First-principles data

[PBEsol] Al2O3: α-Al2O3 with 3 H added, in charge state +1, structure 268d36: energy from the start = -2.58 eV
[r2SCAN+rVV10] CaThAsI3 (space group P21/m), (001) face: surface energy = 0.11 J/m²
[PBEsol interface line-up with HSE06 oxide band edges] high-k/metal gate stack of WC over 2.2 nm HfO2 over 0.4 nm SiO2 with 1 N incorporated in the oxygen plane and 3 Pt in the contact plane: effective work function = 4.90 eV
[r2SCAN meta-GGA] B2 nickel monoaluminide: net magnetic moment = 0.00 μB per atom
[rev-vdW-DF2] thorium(IV) tungstate (ThW2O8) (space group I4/m): formation energy = -2.72 eV per atom [expt.: ThW2O8 (phase not stated): formation enthalpy = -710.8 kcal/mol]
[r2SCAN+rVV10] Ba3S2F2 (space group R-3m): volume = 26.9 Å³ per atom
[r2SCAN meta-GGA] rock-salt scandium monosulphide: density = 3.62 g/cm³, cohesive energy = 5.60 eV/atom, states at Fermi level = 0.512 per eV per atom [expt.: density = 3.66 g/cm³ (NaCl type, 298 K)]
[r2SCAN meta-GGA] PbSn(BO3)2 (space group R-3): net magnetic moment = 0.00 μB per atom
[r2SCAN meta-GGA] K4Zr6SbTe11 (space group Pm), (100) face: surface energy = 0.29 J/m²
[GW (G0W0@r2SCAN)] K3BP2 (space group Immm): calculated band gap = 3.03 eV
[PET-MAD] PtPb4 (space group P4/nbm), (001) face: transition-state energy for splitting H2S by a learned potential, which relaxed the structures = 0.54 eV, adsorption energy of whole H2S by a learned potential, which relaxed the structures = -0.18 eV, energy of H2S's fragments side by side by a learned potential, which relaxed the structures = 0.13 eV
[HSE06 hybrid DFT] PbAlF5 (space group P2/c): calculated least direct gap = 7.03 eV